Calculated properties

PET-OMAD-S+D3(BJ) (machine-learned potential) run on GaSc2Al3N6 (Amm2) finished: wavenumber of the lowest-lying optical phonon at the Brillouin zone centre (negative if imaginary) = 177.3 1/cm
r²SCAN run on GaAlO3 (R-3c) finished: cell volume per atom = 9.2 Å³ per atom
rev-vdW-DF2 run on HgTeWO6 (P-421m) finished: theoretical energy gap = 2.36 eV
GGA-PBEsol run on Cs2LiBiBr6 (Fm-3m), -1% uniaxial strain along [111] (remark: doubtful) finished: CBM effective mass = 0.48 m_0